DFT results

Compound, Case, Theory, Remark, Transition level above valence band (0/-2) [eV]
interstitial O in amorphous Ga-Zn oxide (Ga:Zn = 1:1), "at a site where it rests at charge 0 as a peroxide ion, with O bonded to Ga at 1.94 Å, Zn at 2.05 Å, Zn at 2.06 Å, and O bonded to Zn at 1.95 Å, Zn at 2.33 Å, Zn at 2.41 Å", r2SCAN, "a learned potential made the glass; not checked against measurements, and a related check on crystals missed; one site in one model", 0.27